## Rb3TlPu2Se6 in C2/m, #12
r2SCAN+rVV10 results
minimum plutonium–selenium bond distance d_min: 2.85 Å
minimum thallium–selenium bond distance d_min: 3.17 Å
minimum rubidium–selenium bond distance d_min: 3.28 Å